BrMoSb (P6̄m2, #187), at 3 GPa
functional: r²SCAN+rVV10
computed energy band gap: 0.0 eV

BiLi₆P (P6̄m2, #187), +0.75% biaxial strain in the (0001) plane
functional: DFT (PBE)
perpendicular strain ε⊥ along the (0001) normal: -0.045 %